Compound, Case, Method, Remark, Distance from Si to its nearest bonded Ni neighbour [Å], Length of the longest silicon–nickel bond [Å], Bonded Si–Si distance [Å], Length of the Si–Si bond to the adsorbate [Å]
clean NiSi(010) slab (Miller indices referred to the Pnma cell with b shortest), "surface Si atom (bonded to 4 Ni and Si, and to Si of the adsorbate; 0.1 Å above the adsorbate-free surface's top heavy atom) beside reacted Si2Cl6 (split into Cl4Si2 (on Ni and Si) and 2 × Cl (on Si)), coverage = 0.89/nm2", r2SCAN+rVV10, "the thin slab distorts; the surface is metastable, as it has a lower form; other products may be lower", 2.27, 2.37, 2.53, 2.36